Computed values

antipolar orthorhombic (Pbca) Hf0.5Zr0.5O2 with Sc on 9.38% of the cation sites and V on 9.38% of the cation sites, stress-free, one quasi-random Hf13Zr13Sc3V3O64 cell; DFT-PBEsol (remark: not checked against measurements); energy relative to the polar Pca21 phase: 11.0 meV per formula unit
hexagonal La2O3, (V_O + Al_La) complex, charge 0, on the O site with 4 La at 2.37 to 2.45 Å, atom: O with 1 Al at 1.84 Å and 3 La at 2.49 to 2.57 Å, 1.8 Å from the defect; HSE06 ΔSCF on r²SCAN geometries (remark: such values missed their lab check); core-level O 1s binding-energy shift (relative to the same site in the perfect crystal): 0.15 eV; core-level O 1s binding-energy shift (relative to the mean over O's sites in the perfect crystal): 0.28 eV